hexagonal La2Ni8AlGa (P-6m2) by GGA-PBEsol -> formation energy -0.42 eV/atom
PbZn2N2 (P-3m1) by GGA-PBE -> bulk modulus 109 GPa
hexagonal aluminum nitride (P-6m2) by GW (G0W0 from PBE) -> calculated band gap 0.98 eV; vs observed: AlN (wurtzite, P63mc): band gap = 6.2 eV (298 K)
SnSi3C4 (P-43m), -1.6% uniaxial strain along [111] by DFT-LDA -> lattice constant a 4.475 Å, density 4.653 g/cm³, mean distance to the nearest neighbour 1.908 Å, shortest distance from Sn to its first shell of neighbours 2.074 Å, longest distance from Sn to its first shell of neighbours 2.085 Å, mean transverse strain 0.229 %